compound & symmetry & method & result \\
\hline
Ti$_{2}$AgZn & P4mm, no. 99 & DFT-r2SCAN & Ti 3d contribution to N(E$_{F}$) in states per eV per Ti atom 0.75; Ag 4d contribution to N(E$_{F}$) in states per eV per Ag atom 0.037; Zn 3d contribution to N(E$_{F}$) in states per eV per Zn atom 0.010 \\
YPtSi & I41md & DFT-r2SCAN & reflectance at 450 nm 37 %; reflectance at 550 nm 54 %; reflectance at 633 nm 59 %; reflectance at 650 nm 60 % \\